{"formula": "2H-tungsten ditelluride", "xc": "r2SCAN+rVV10", "E_form [eV/atom]": -0.07, "expt.": "WTe2 (Pmn21): formation enthalpy -38 kJ/mol, or -0.131 eV/atom (single crystal, 298.15 K, fluorine combustion calorimetry)"}
{"formula": "scandium hafnium indium nitride ScHfInN", "sg": "P-3m1, #164", "xc": "PBEsol", "E_form [eV/atom]": -1.22}
{"formula": "ScAu2Sn intermetallic", "sg": "Fm-3m, #225", "xc": "r2SCAN", "E_form [eV/atom]": -0.57}
{"formula": "BaPdP2O7", "sg": "Pnma", "xc": "r2SCAN+rVV10", "E_form [eV/atom]": -2.40}
{"formula": "lanthanum tantalate (LaTaO4)", "sg": "P2/c, #13", "xc": "r2SCAN", "E_form [eV/atom]": -3.52}
{"formula": "La2MgSiO6", "sg": "R-3, #148", "xc": "r2SCAN", "E_form [eV/atom]": -3.44}
{"formula": "Ag3Au3Ge10P12", "sg": "R3m, #160", "xc": "r2SCAN+rVV10", "E_form [eV/atom]": -0.06}
{"formula": "calcium yttrium scandium nitride Ca4YScN4", "sg": "P-3m1, #164", "xc": "r2SCAN", "E_form [eV/atom]": -1.31}
{"formula": "cesium iron aluminum hydride CsFeAlH6", "sg": "C2/m, #12", "case": "spin-unpolarized", "xc": "r2SCAN+rVV10", "E_form [eV/atom]": -0.23}
{"formula": "Na2BaCd4 intermetallic", "sg": "I4/mmm, #139", "xc": "r2SCAN", "E_form [eV/atom]": -0.23}
{"formula": "lanthanum indium iodide LaIn5I8", "sg": "I-4, #82", "xc": "r2SCAN+rVV10", "E_form [eV/atom]": -0.84}
{"formula": "magnesium nickel manganese oxide Mg8Ni3Mn2O13", "sg": "P1, #1", "xc": "r2SCAN", "E_form [eV/atom]": -2.38}
{"formula": "C14 SrMg2", "sg": "P63/mmc", "xc": "r2SCAN", "E_form [eV/atom]": -0.11, "expt.": "formation enthalpy -21.3 kJ/mol, or -0.0737 eV/atom (MgZn2 type (C14), 298 K)"}
{"formula": "magnesium aluminum telluride Mg4Al2Te7", "sg": "P2_1, #4", "xc": "r2SCAN", "E_form [eV/atom]": -0.85}
{"formula": "Hg3MoO6", "sg": "Ia-3", "xc": "r2SCAN+U", "E_form [eV/atom]": -0.94}
{"formula": "scandium aluminum selenide ScAlSe3", "sg": "R3m, #160", "xc": "r2SCAN+rVV10", "E_form [eV/atom]": -1.47}
{"formula": "Be5Ga2N2S5", "sg": "R3m, #160", "xc": "r2SCAN", "E_form [eV/atom]": -1.02}
{"formula": "lutetium indium nitride LuInN2", "sg": "P3m1, #156", "xc": "r2SCAN", "E_form [eV/atom]": -0.95}
{"formula": "TiNb3Te3I5", "sg": "Cm, #8", "xc": "r2SCAN+rVV10", "E_form [eV/atom]": -0.68}
{"formula": "cadmium pyroborate (Cd2B2O5)", "sg": "P-1, #2", "xc": "HSE06", "E_form [eV/atom]": -1.94}
{"formula": "LiSi2N3", "sg": "Cmc2_1, #36", "xc": "r2SCAN", "E_form [eV/atom]": -1.32}
{"formula": "chromium manganese silicide CrMnSi4", "sg": "P4/mmm, #123", "xc": "r2SCAN", "E_form [eV/atom]": -0.23}
{"formula": "BiSiTe3", "sg": "R-3, #148", "xc": "HSE06+D3", "E_form [eV/atom]": -0.20}
{"formula": "Li5Ge3Sb", "sg": "Amm2, #38", "xc": "PBEsol", "E_form [eV/atom]": -0.23}